1. SnGeHf2O6, 2D form: optB88-vdW (remark: doubtful) electron affinity 2.65 eV
2. hexagonal cadmium(II) telluride(10-10) surface, slab thickness = 4.0 Å: LDA electron affinity 3.89 eV [observed: CdTe (cubic, F-43m): electron affinity 4.28 eV]